Computed values

According to r2SCAN, interstitial Si in ZrO2 in Pca21 (remark: the guest may have taken a host atom's site) has a Q$_{Bader}$(Si), q = -4 of -1.01 e.